Simulation summary

Na3Be2F8 (R-3m); HSE06; maximum magnitude of the atomic-sphere moment μ(F): 0.12 μB
orthorhombic SrGdCuSe₃ (Pnma); r2SCAN+rVV10 shifted to the HSE06 gap; n(0): 2.59; ε∞: 6.72; n at 589 nm: 2.84; long-wavelength birefringence: 0.079; double refraction for 589 nm light: 0.116; direct absorption onset at α = 1 μm⁻¹: 2.26 eV
TaNb3S6 (P6322); r²SCAN; density of states effective mass for electrons: 1.6 m₀; effective DOS Nc (T = 300 K): 5e+19 cm^-3; energy separation to the next conduction band of the same spin: 0.31 eV; hole effective mass: 1.0 m₀; density-of-states mass md* for holes: 1.2 m₀; effective density of states for holes at T = 300 K: 3.1e+19 cm^-3
tetragonal La₂NiPt₄Ga₃ (P-4m2); r²SCAN; 11 component of the elastic stiffness tensor in Voigt notation: 168 GPa; 12 component of the elastic stiffness tensor in Voigt notation: 112 GPa; 13 component of the elastic stiffness tensor in Voigt notation: 122 GPa; 33 component of the elastic stiffness tensor in Voigt notation: 174 GPa; 44 component of the elastic stiffness tensor in Voigt notation: 39.6 GPa
monoclinic barium selenite (BaSeO₃) (P2₁/m); r²SCAN; ⟨q_Bader⟩(Ba): 1.67 e; ⟨q_Bader⟩(Se): 1.98 e; ⟨q_Bader⟩(O): -1.22 e
orthorhombic NbCoRh (Ima2); r²SCAN; D(EF): 0.59 per eV per atom
triclinic NaMnVS₃ (P-1); HSE06; calculated band gap: 1.10 eV
hexagonal CrRh₂ (P6₃/mmc); r²SCAN; ε2^inter(3 eV): 21; ε2^inter(5 eV): 7.0
monoclinic Ca₂MgPt₂Al₃ (Cm); r²SCAN; N(EF) with SOC: 0.43 per eV per atom; binding energy per atom relative to free atoms (SOC included): 4.22 eV atom⁻¹
tetragonal Ca₂YPt₄Ga₃ (P-4m2); r²SCAN; ε2^inter(3 eV): 8.5; ε2^inter(5 eV): 6.9
Rb2CuMnSe4 (Fddd); r2SCAN+rVV10; distance between the nearest manganese and selenium atoms: 2.28 Å; distance between the nearest copper and selenium atoms: 2.39 Å; distance between the nearest rubidium and selenium atoms: 3.48 Å
rhombohedral TlSeO₄ (R32); r²SCAN; mean Bader basin volume V_Bader of Tl: 23.4 Å³; mean Bader basin volume V_Bader of Se: 8.5 Å³; mean Bader basin volume V_Bader of O: 16.2 Å³
monoclinic Cs₄MgCdPb₂ (C2/m); r2SCAN shifted to the HSE06 gap; n(0): 3.37; ε∞: 11.3; n at 589 nm: 3.00; long-wavelength birefringence: 0.777; double refraction for 589 nm light: 1.340; direct absorption onset at α = 1 μm⁻¹: 0.91 eV
orthorhombic CaZn₂Si₂O₇·H₂O (Aea2); r²SCAN; density of states effective mass for electrons: 0.45 m₀; effective DOS Nc (T = 300 K): 7.6e+18 cm^-3; energy of the next conduction band above the lowest one: 0.87 eV; hole effective mass: 4.9 m₀; density-of-states mass md* for holes: 5.9 m₀; effective density of states for holes at T = 300 K: 3.6e+20 cm^-3
Ba2GeS4 (P21/m); r2SCAN+rVV10; energy separation between the two highest valence bands: 0.10 eV
rhombohedral CsAmTe₂ (R-3m); r2SCAN+rVV10; reflectance trough wavelength: 500 nm; reflectivity at the bottom of the spectral dip: 15 %
Ni9Ga2As (P4/mmm); r²SCAN; mean Bader basin volume V_Bader of Ni: 10.8 Å³; mean Bader basin volume V_Bader of Ga: 10.9 Å³; mean Bader basin volume V_Bader of As: 13.8 Å³
orthorhombic Na₂PbNiF₈ (Cmmm); HSE06; calculated smallest valence-to-conduction band separation at the same k-point: 2.75 eV; calculated band gap including spin-orbit coupling: 2.75 eV
C6H6O2S (P21/c); r2SCAN+rVV10; m*h (∥ [10−1]): 4.5 m₀; mh* (21° from a*): 11 m₀; b-axis hole mass mh,b: 12 m₀
triclinic Li₆Co₂OF₁₁ (P1); r2SCAN+U; distance between the nearest cobalt and oxygen atoms: 1.64 Å; distance between the nearest lithium and fluorine atoms: 1.79 Å; distance between the nearest cobalt and fluorine atoms: 1.82 Å
Cu5SnGe (P4/mmm); r²SCAN; ε2^inter(0.5 eV): 49; ε2^inter(0.75 eV): 17; ε2^inter(1 eV): 9.7; ε2^inter(1.25 eV): 7.6; ε2^inter(1.5 eV): 6.7; ε2^inter(2 eV): 7.7
tetragonal Sr₈Ag (I4/mmm); r²SCAN; formation energy per atom: 0.04 eV atom⁻¹
tetragonal VNi₆Sn (P4/mmm); r²SCAN; n(Sn 5p) per atom summed over filled states: 3.1; centre of gravity of the occupied Sn 5p states with respect to the Fermi energy: -4.79 eV
Ba3AgIn3 (C2/m); r²SCAN; Drude plasma energy ħΩ_p: 1.89 eV; RMS Fermi velocity: 2.25 ×10⁵ m/s; λ × ρ0: 35.0 ×10⁻¹⁶ Ω m²; minimum plasma frequency: 1.67 eV; maximum plasma frequency: 2.06 eV; product of resistivity and electron mean free path along the most favourable axis: 30.1 ×10⁻¹⁶ Ω m²